{"formula": "C5H9EuN2O8", "sg": "C2221", "xc": "r²SCAN+rVV10", "mean Bader charge (N) [e]": -1.34, "mean Bader charge (H) [e]": 0.28, "mean Bader charge (Eu) [e]": 2.25, "mean Bader charge (C) [e]": 1.64, "mean Bader charge (O) [e]": -1.28}
{"formula": "hexagonal Pb3NiLa5", "sg": "No. 193", "xc": "DFT (r2SCAN)", "mean Bader charge (La) [e]": 1.32, "mean Bader charge (Ni) [e]": -1.30, "mean Bader charge (Pb) [e]": -1.76}
{"formula": "orthorhombic Ga3PdMg2", "sg": "No. 25", "xc": "DFT (r2SCAN)", "mean Bader charge (Mg) [e]": 1.60, "mean Bader charge (Pd) [e]": -1.40, "mean Bader charge (Ga) [e]": -0.60}
{"formula": "monoclinic Ga2Ba3Si4", "sg": "No. 12", "xc": "DFT (r2SCAN)", "mean Bader charge (Ba) [e]": 1.14, "mean Bader charge (Ga) [e]": -0.34, "mean Bader charge (Si) [e]": -0.69}
{"formula": "Hf2Ni3IrSi4", "sg": "P-4m2", "xc": "DFT (r2SCAN)", "mean Bader charge (Hf) [e]": 1.77, "mean Bader charge (Ni) [e]": -0.98, "mean Bader charge (Ir) [e]": -2.14, "mean Bader charge (Si) [e]": 0.38}
{"formula": "orthorhombic BaC8", "sg": "No. 70", "xc": "DFT (r2SCAN)", "mean Bader charge (Ba) [e]": 1.28, "mean Bader charge (C) [e]": -0.16}
{"formula": "triclinic MnSr2N3", "sg": "No. 2", "xc": "DFT (r2SCAN)", "mean Bader charge (Sr) [e]": 1.50, "mean Bader charge (Mn) [e]": 1.44, "mean Bader charge (N) [e]": -1.48}
{"formula": "monoclinic FeCu7La6Sr2O20", "sg": "No. 6", "xc": "r²SCAN+U", "mean Bader charge (Sr) [e]": 1.61, "mean Bader charge (La) [e]": 2.14, "mean Bader charge (Cu) [e]": 1.10, "mean Bader charge (Fe) [e]": 1.89, "mean Bader charge (O) [e]": -1.28}